Simulation summary

W(NtBu)2(NMe2)2 adsorbed on α-cristobalite SiO2(101) with 2.4 OSiMe3 and 2.4 OH per nm², coverage 0.61 per nm², intact
functional: HSE06-D3//r2SCAN+rVV10
remark: not checked against measurements; one of several forms of this termination
adsorption energy, defined as E(adsorbate/surface) − E(surface) − E(free adsorbate): -0.92 eV

SiMe3(OMe) adsorbed on Si(100)-(2×1), with one OH and one H on each dimer, and every OH on the same side of the row, coverage 0.85 per nm², intact
functional: rev-vdW-DF2//r2SCAN+rVV10
remark: not checked against measurements
adsorption energy, defined as E(adsorbate/surface) − E(surface) − E(free adsorbate): -0.69 eV

HfI4 on the bare ruthenium (0001) surface, coverage 0.99 per nm², intact
functional: rev-vdW-DF2
remark: the same calculation in r2SCAN+rVV10 missed its lab check; partly dissociated, with a bond stretched by over 18%
adsorption energy, defined as E(adsorbate/surface) − E(surface) − E(free adsorbate): -5.15 eV

SF4 adsorbed on OH-terminated amorphous Al2O3 (7.2 OH nm⁻²), coverage 0.90 per nm², intact
functional: RPBE-D3//r2SCAN+rVV10
remark: not checked against measurements; partly dissociated, with a bond stretched by over 18%; one small patch, and a learned potential made the glass; the surface is metastable, as it has a lower form; at best metastable, as a reacted form is lower in r2SCAN+rVV10
adsorption energy, defined as E(adsorbate/surface) − E(surface) − E(free adsorbate): -0.71 eV

EtI adsorbed on amorphous HfO2 with 6.7 OH per nm², coverage 0.84 per nm², intact
functional: RPBE-D3//r2SCAN+rVV10
remark: not checked against measurements; one small patch, and a learned potential made the glass
adsorption energy, defined as E(adsorbate/surface) − E(surface) − E(free adsorbate): -0.81 eV